## SiO2(101) (α-cristobalite, single SiOH: 4.9 nm⁻²), C atom (in C4H12NO3Si; bonded to 2 H, N and C; one of 2 alike) of the adsorbed product of the step O-SiH2(NEt2)* + O3 → O-SiH(NEt2)(OOOH)* (earlier: SiH2(NEt2)2 binds at O-H and loses NEt2 as HNEt2), surface coverage 0.61 nm⁻²
PBEsol ΔSCF on r2SCAN+rVV10 geometries results
remark: its lab check passed, but had no case like this; the product may have lower forms
C 1s core-level binding energy (CLBE, from the surface's pre-adsorption vacuum level, aligned to one measured peak): 291.14 eV

## (001) facet of monoclinic-phase HfO2, fluorinated to 7.6 bridging F per nm², C atom (bonded to H, 2 C and Ru, and to Hf of the surface) of intact adsorbed Ru(EtCp)2, surface coverage 0.95 nm⁻²
PBEsol ΔSCF on r2SCAN+rVV10 geometries results
remark: its lab check passed, but had no case like this; one of several forms of this termination; the surface is metastable, as it has a lower form
C 1s core-level binding energy (CLBE, from the surface's pre-adsorption vacuum level, aligned to one measured peak): 289.84 eV